Q: What does DFT (PBEsol) give for CsCoS₂ (#71) (uniaxial [001] strain of -2.4%)?
A: The density of states within about 0.2 eV of the Fermi level is 0.696 states/eV per atom, the spin polarisation near the Fermi level is -35.69 %, the largest spin moment on one atom is 0.466 μB, the energy relative to the unstrained cell is 1.185 meV/atom and the uniaxial stress, positive in tension is -0.555 GPa.

Q: What does PET-OMat-S (machine-learned potential) give for Au₂AgSb₂Sn (#115)?
A: The elastic constant C44 is 3.07 GPa, the Poisson's ratio (Hill average) is 0.465, the longitudinal speed of sound in a polycrystal is 2.797 km/s, the transverse speed of sound in a polycrystal is 0.712 km/s and the elastic Debye temperature is 82.92 K.

Task: estimate the MACE-MPA-0 (machine-learned potential) result for HfRh₂Fe (#123) (remark: not the ground state; without LO-TO splitting).
Answer: top optical phonon 198 cm⁻¹

Task: estimate the hybrid DFT (HSE06) result for MgAs2 (I4122) (at 4 GPa).
Answer: calculated band gap 1.58 eV

Q: What does MACE-MPA-0 (machine-learned potential) give for Sn₂Zn₃Te₅ (#119)?
A: The energy of formation is -0.27 eV per atom.

Q: What does rVV10 give for ZnN₆ (#14)?
A: The volume is 13.9 Å³ per atom.

Task: estimate the hybrid DFT (HSE06) result for SrIrGe2 (R-3m) (remark: without LO-TO splitting).
Answer: top optical phonon 202 cm⁻¹

Task: estimate the CAM-B3LYP result for BaCaF2 (R-3m) (+0.8% uniaxial strain along [11-20]).
Answer: volume 26.5 Å³ per atom

Task: estimate the DFT (PBEsol) result for InGa2N3 (P3m1) (on the lattice of InAl2N3).
Answer: calculated band gap 0.63 eV

Q: What does r2SCAN+D3(BJ) give for VReS₃Se (#156) (with the lattice vectors of WReS₃Se) (remark: doubtful: the cells may be in different spin or electronic states, so their differences needn't come from the stated change; without LO-TO splitting)?
A: The top optical phonon is 456 cm⁻¹.

Q: What does DFT (PBEsol) give for Nb2GaAl3 (R-3m) (at 9 GPa)?
A: The calculated band gap is 0.00 eV.

Task: estimate the DFT (r2SCAN) result for CdZn₂Te₃ (#36).
Answer: mean electron mass 0.11 electron masses